GaPdF6 (#2), (010) facet, 7.5-Å-thick slab | GGA-PBEsol | workfunction: 8.92 eV
Pd7YSi2 (#139), (100) facet, 8.0-Å-thick slab | HSE | workfunction: 4.39 eV
ZnRh2Nb (#139), (100) facet, 6.1-Å-thick slab | GGA-PBEsol | workfunction: 4.58 eV
Fe3Co4, (001) film, about 10 Å thick ({100} on the underlying cubic axes) | r²SCAN | workfunction: 4.04 eV
Zr5NO2 (#15), (110) facet, 9.8-Å-thick slab | HSE | workfunction: 3.12 eV
Pd4Rh (#166), (10-11) facet, 7.1-Å-thick slab | HSE | workfunction: 4.92 eV
RhNbZr2 (#123), (110) facet, 11.6-Å-thick slab | r²SCAN | workfunction: 3.98 eV
Cu3Rh3Ir (#176), (0001) facet, 4.3-Å-thick slab | r²SCAN | workfunction: 5.07 eV
LiC12 (P6/mmm), sheet, 3 layers | LDA (remark: doubtful) | workfunction: 3.65 eV
ZnAgHf (#129), (001) facet, 10.7-Å-thick slab | GGA-PBEsol | workfunction: 4.34 eV
Co6NbTi5 (#71), (010) facet, 9.7-Å-thick slab | r²SCAN | workfunction: 4.22 eV
Sc4Mg5 (#139), (110) facet, 13.3-Å-thick slab | GGA-PBEsol | workfunction: 3.37 eV